First-principles data

crystal	symmetry	case	functional	remark	result
Ce1 Fe1 Ge3	Fmm2, orthorhombic	-	DFT (PBEsol)	-	mean atomic volume 18 Å³ per atom
Pd1 Sb4 Si2 Ti8	C2, monoclinic	-	HISS	-	electronic density of states near the Fermi level (within about 0.4 eV) 0.557 states/eV per atom
calcium silicon nitride	Pna21, orthorhombic	carbon atom occupying a nitrogen lattice site (site 1 of 2), 1 in 16	r2SCAN meta-GGA	-	total magnetization of the cell 1 μB; largest local magnetic moment (spin contribution) 0.416 μB
FePt4Pd	-	(101) film, about 11 Å thick, with Au for the outermost Pt	DFT (PBEsol)	-	electron work function 5.2 eV
La2Zr2O5Te2	I4/mmm	neutral O vacancy (2-fold site), 33-atom cell, from the pure elements	r2SCAN meta-GGA	-	defect formation energy 6.7 eV
LuAu4	I4/m	(101) surface, 10.5 Å film	BEEF-vdW	doubtful: it includes the strain energy of another functional's geometry	surface formation energy 1.1 J/m^2
SrPtZn	-	(10-10) film, about 12 Å thick (on the ordered crystal's own axes)	DFT (PBEsol)	-	length of lattice vector a 4.210 Å; lattice constant b 7.229 Å; average nearest-neighbor distance 2.769 Å; geometric thickness (center to center of the outermost atoms) 11.53 Å
SrMgPd	-	(100) film, about 8 Å thick	SCAN+rVV10	-	electronic density of states near the Fermi level (within about 0.2 eV) 0.390 states/eV per atom
Sc1 Ta8	I4/mmm, tetragonal	-	DFT (PBEsol)	-	mean atomic volume 18 Å³ per atom
Cu5 Ru1	C2/m, monoclinic	neutral copper vacancy (next to 12 Cu), 30-atom cell	r2SCAN+D3(BJ)	-	electronic density of states near the Fermi level (within about 0.4 eV) 0.504 states/eV per atom
Ba2SrPbSe4	P2/m	neutral Se vacancy (next to 3 Ba, 1 Pb and 2 Sr), 32-atom cell	DD-r2SCANH	-	computed maximum gap around the Fermi energy 1.490 eV; computed occupied-unoccupied gap 1.481 eV
(100)-oriented Co2 Fe1 Rh1 surface	I-4m2, tetragonal	3.6 Å film	HSE06 hybrid DFT	-	electronic density of states near the Fermi level (within about 0.2 eV) 0.337 states/eV per atom; degree of spin polarisation around E_F -33.44 %; largest local magnetic moment (spin contribution) 3.473 μB
SnPt3S2Se6	Pm	sheet, 2 layers	HSE06+D3	-	average nearest-neighbor distance 2.463 Å; geometric thickness (center to center of the outermost atoms) 8.935 Å; average layer spacing d_avg 5.753 Å
Li2HfTeO6	R3	neutral O vacancy (4-fold site), 70-atom cell, from the pure elements	HSE06 hybrid DFT	doubtful: it includes the strain energy of another functional's geometry	defect formation energy 3.0 eV
ordered W0.75Mo0.25Ge0.5Si1.5	C2/m, monoclinic	-	r2SCAN+D3(BJ)-ATM	-	electronic density of states near the Fermi level (within about 0.4 eV) 0.117 states/eV per atom
ordered Ba0.5Sr0.5Al2	F-43m, cubic	neutral aluminum vacancy, 24-atom cell	DFT (PBEsol)	-	electronic density of states near the Fermi level (within about 0.4 eV) 0.523 states/eV per atom